Computed values

Sn3Mg (No. 139), neutral point defect v_Sn (site 2 of 2), 32-atom cell, Mg-rich by hybrid DFT (HSE06) (remark: doubtful: it includes the strain energy of another functional's geometry) => defect formation energy 0.3 eV
CrCaF5 (No. 15), point defect Br_F (site 2 of 3), 1 in 20 by r²SCAN+rVV10 (remark: doubtful: it includes the strain energy of another functional's geometry) => substitution energy 3.3 eV
KCs4H5, (11-20) surface slab, about 9 Å thick (on the ordered crystal's own axes), with Li for the outermost Cs by DFT-PBEsol => ionization energy 4.0 eV
Bi2Se3 (P21/m), (100) surface, 21.7 Å film by HSEsol => calculated band gap 1.5 eV; vs measured: bulk Bi2Se3 (tetradymite, R-3m): band gap 0.27 eV (298 K)
CoLaAs2 (100) (No. 129), 11.7 Å film by DFT (r2SCAN) (remark: doubtful) => surface energy 0.9 J/m2
PbSi3 (No. 115) by WC => density of states within about 0.4 eV of the Fermi level 0.086 states/eV per atom
ZnCd2BeS4 (11-20) (No. 160), 9.6 Å film by hybrid DFT (HSE06) => surface energy 0.2 J/m2
SnGe4C2Si (No. 82) by DFT-PBEsol => hole mass (harmonic mean over directions) 0.208 m_e, median energy of the optical transitions 3.308 eV, energy of mixing from SnGe6Si and SnC6Si in the I-4 structure 192.2 meV/atom
YMg3 (No. 221) by HSE03 (remark: doubtful) => density of states within about 0.4 eV of the Fermi level 0.699 states/eV per atom
Sc2Cu2Zn3 (C2/m) by r²SCAN+D3(BJ) => calculated band gap 0.0 eV
ZnPd2Y3 (10-10) (No. 164), 12.8 Å film by DFT (r2SCAN) => mean distance to the nearest neighbour 2.903 Å, distance between the film's outermost nuclei 11.46 Å, shortest distance between two atoms 2.742 Å
ZnLiKTe2 (No. 119) by DFT (r2SCAN) => lattice constant a 4.385 Å, lattice constant c 14.93 Å, density 4.241 g/cm³, mean distance to the nearest neighbour 2.928 Å, shortest distance between two atoms 2.721 Å
TiNiSb (F-43m), Co substituting for Ni, 1 in 8 by DFT (r2SCAN) => density of states within about 0.4 eV of the Fermi level 1.100 states/eV per atom
Heusler InPd2Sc (No. 225) by hybrid DFT (HSE06) => calculated band gap 0.0 eV
ScZnIn2 (Cmcm), (001) surface, 5.0 Å film by mBEEF (remark: doubtful) => density of states within about 0.2 eV of the Fermi level 0.698 states/eV per atom
Zn4VTi (110) (No. 123), 7.7 Å film by WC (remark: doubtful) => density of states within about 0.2 eV of the Fermi level 0.663 states/eV per atom, spin polarisation near the Fermi level -8.89 %, largest spin moment on one atom 1.472 μB